Calculated properties

KBrF2 (P63/mmc); GGA-PBEsol; E_form -1.84 eV/atom
intermetallic LiCa2Mg3Au6 (Cmmm); GGA-PBEsol (remark: doubtful: it relaxed to a cell whose proportions differ from the given one's by over 8%); near-Fermi-level density of states (DOS, window half-width ≈ 0.4 eV) 0.339 states/eV per atom; highest Gamma-point phonon wavenumber of the calculated cell 287.7 cm^-1; formation energy referenced to the P4/mmm phases of CaMgAu2 and LiMgAu2 20.70 meV per atom
RbAu3Si (rubidium gold silicide) (R3m), +0.5% (11-20) biaxial strain; DFT-LDA; theoretical VBM–CBM gap 0.00 eV
intermetallic SrZn3 (R-3m); PET-OMat-S (machine-learned potential); G_Hill 21.51 GPa; polycrystalline Young's modulus (Hill) 54.35 GPa; elastic stiffness coefficient c11 94.81 GPa; elastic stiffness coefficient c12 26.30 GPa; elastic stiffness coefficient c13 11.71 GPa; elastic stiffness coefficient c33 65.39 GPa
intermetallic Y2RuNiZn (Imm2), +2% (001) biaxial strain; HSE; near-Fermi-level density of states (DOS, window half-width ≈ 0.2 eV) 0.487 states/eV per atom; elastic strain energy 7.690 meV per atom; mean biaxial stress (tension positive) 2.894 GPa
Ag2PbSnCl6 (silver lead tin chloride) (R3); GGA-PBEsol; volume 26.7 A^3/atom
Mg4Si3GeN8 (P1), +2.4% [010] uniaxial strain, lateral dimensions fixed; HSE06+BSE; refractive index at 589 nm including excitonic effects 2.217
Ca3PBrI2 (Pm), keeping the Cd3PBrI2 lattice; GGA-PBEsol; average ε_∞ 4.344; mean long-wavelength refractive index 2.084
Zr6CN5 (P-3m1); vdW-DF-cx; near-Fermi-level density of states (DOS, window half-width ≈ 0.4 eV) 0.304 states/eV per atom
Cs3RbCu2AsP (Pm); r²SCAN; E_form -0.42 eV/atom
intermetallic TaRuNiZn (F-43m); r²SCAN; volume 13.8 A^3/atom
SrTiSi2O7 (Cmcm), ε_[001] = +1.5%, uniaxial; r2SCAN+D3(BJ)-ATM; theoretical VBM–CBM gap 4.24 eV